DFT results

## Co-Pd-Ni compound CoPdNi (P-3m1, #164)
GGA-PBEsol results
formation energy from the elements: 0.10 eV/atom

## CaZn2AsSb (P3m1), (11-20) surface, 6.4 Å film
r²SCAN results
ionization energy: 4.26 eV

## Pb-Sn compound PbSn (Pmma, #51), (100) face, 9.5 Å slab
SevenNet-l3i5 (machine-learned potential) results
surface energy per unit area: 0.19 J/m²

## C54 Ge2Ti(100) slab, 6.2 Å slab
r²SCAN results
work function Φ: 4.06 eV

## STe3TiW, isolated sheet
WC results
remark: doubtful
work function Φ: 4.90 eV

## LaSbTe (P4/nmm), (100) surface, 11.1 Å film
GGA-PBE results
work function Φ: 4.35 eV

## GePt2Si (Pmn21, #31)
r²SCAN results
mean atomic volume: 15.8 Å3/atom

## Pb (Im-3m, #229)
rSCAN results
density of electronic states g(E) within roughly 0.4 eV on either side of the Fermi level: 0.534 states/eV per atom

## platinum palladium nickel silicide (Pt3Pd2Ni3Si4) (Pm, #6)
GGA-PBE results
mean atomic volume: 13.5 Å3/atom

## indium gallium nitride (In2GaN3) (Cmc21, #36), (100) face, 5.2 Å slab
HSE06@PBE results
theoretical smallest direct gap: 1.101 eV

## rock-salt MnO(110) slab (Fm-3m, #225), 7.9 Å slab
GGA-PBE results
remark: not the ground state
work function Φ: 3.38 eV

## CuAl2-type FeZr2(101) slab, 4.2 Å slab
GGA-PBEsol results
work function Φ: 3.67 eV

## hcp Ag(11-20) slab (P63/mmc, #194), 4.3 Å slab
GGA-PBE results
remark: doubtful
density of electronic states g(E) within roughly 0.2 eV on either side of the Fermi level: 0.244 states/eV per atom

## Mo2AsP (Pmn21), (100) surface, 6.5 Å film
r²SCAN results
work function Φ: 4.40 eV

## Ge4SeSnTe4 (Cm, #8), substitutional phosphorus on the tellurium site (PTe) (site 4 of 4), substitution level 1/12
rVV10 results
ΔE_sub: 0.76 eV

## GeSi (P3m1, #156)
SCAN results
theoretical largest E_g near the Fermi energy: 0.560 eV
theoretical HOMO-LUMO energy gap ΔE_HL: 0.560 eV
experiment: Si0.5Ge0.5 (alloy, amorphous): optical gap 1.43 eV (film, hydrogenated a-Si,Ge:H, about 50 at.% Ge, magnetron sputtered, Tauc plot)